DFT results

Crystal	Symmetry	Functional	Near-Fermi-level density of states (DOS, window half-width ≈ 0.4 eV) [states/eV per atom]	Modulus of rigidity (Hill average) [GPa]	VRH Young's modulus [GPa]	Energy of mixing ΔE_mix (reference states: Ti3SnC and Ti3TlC, both in space group Pm-3m) [meV per atom]	Poisson's ratio (Hill)	v_L (polycrystal) [km s⁻¹]
Ti6TlSnC2	Fm-3m, no. 225	DFT (LDA)	0.835	82.83	214.2	-9.384	0.293	6.229